Simulation summary

[vdW-DF] Pb2MgSSe2 (Imm2): E_form = -0.94 eV/atom
[MACE-MPA-0 (machine-learned potential)] CaCrMnP2 (I-4m2) (remark: doubtful: it relaxed to a cell whose proportions differ from the given one's by over 8%): E_form = -0.76 eV/atom
[PET-OMAD-S (machine-learned potential)] LuNbGe4 (Amm2): E_form = -0.49 eV/atom
[PET-MAD-S 1.6 (machine-learned potential)] Na2ThBr2I4 (C2/m): E_form = -1.74 eV/atom